Ti3GeO8 in C222 by r2SCAN → E_form -2.92 eV/atom
LaGeBO₅ (LBGO) in P3₁ by HSE06 → E_form -2.67 eV/atom